First-principles data

elementary step CCHCCHCHCC* + * → CHCCHCHCC* + C* on Ru(10-11) | RPBE//rev-vdW-DF2 | activation barrier from the adsorbed reactant: 0.97 eV
CH3CHCHCCH* dissociation to CH3CCHCCH* + H* at the (321) surface of molybdenum | rev-vdW-DF2 (remark: this method missed its lab check) | activation barrier from the adsorbed reactant: 0.41 eV | energy of the transition state relative to the gas-phase reactant: -4.21 eV